Computed values

MACE-MPA-0+D3(BJ) (machine-learned potential) gives MnO₆SSr (P312) a volume per atom of 12 Å3/atom. DFT-PBEsol predicts that Ag2FeCuP2O8 (P-4) (+1.5% uniaxial strain along [001]) has a highest spin moment of any atom of 3.538 μ_B, a strain energy per atom of 0.074 meV per atom and an applied uniaxial stress (σ > 0 for tension) of 0.123 GPa. DFT-r2SCAN predicts that Ag₂AlTi (P4/mmm) has an electronic density of states near the Fermi level (within about 0.2 eV) of 0.479 states/eV per atom, a ⟨vF⟩ of 6.164 10⁵ m/s, a GH of 48.11 GPa, a Hill-averaged Young's modulus of 126.6 GPa, a C11 of 166.9 GPa and a C13 of 99.64 GPa. PET-OMat-S (machine-learned potential) gives Ag₆BiPd₃Sn₂ (P3m1) a volume per atom of 19 Å3/atom.